Computed values

## FeNi3(110) deposited on niobium ditelluride (20-1)
r2SCAN+rVV10 results
work of separation: 1.75 J/m²
shortest distance across: 2.37 Å
contact potential: -0.68 eV

## TiZn3–zinc oxide (0001) interface
r2SCAN with HSE06 band edges results
remark: this method failed its lab check
electron barrier: -1.08 eV
hole barrier: 3.58 eV

## cesium fluoride (100) with a SnF3(100) overlayer
r2SCAN+rVV10 with HSE06 band edges results
valence offset (film less substrate): 2.28 eV
conduction offset (film less substrate): -1.10 eV

## largely disordered LuTi on an alumina substrate, with 7 O/nm² at the interface
r2SCAN with HSE06 band edges results
remark: a learned potential made the glass; doubtful
hole barrier: 5.303 eV